DFT results

Ge on Ga's site next to a vacancy of Ga in wurtzite GaN in P63mc (charge +1, spin 3/2, about C1 symmetry, nucleus: Ga with 4 N at 1.93 to 1.94 Å, 1.93 Å from the atom with the most spin) was studied in DD-PBE0 on HSE06 geometries (remark: the ground state is unsure; the isotropic part lacks core polarization), where its A_iso(⁶⁹Ga) equals -33.9 MHz and its dipolar hyperfine coupling T(⁶⁹Ga) (A∥ = A_iso + 2T) equals -0.47 MHz.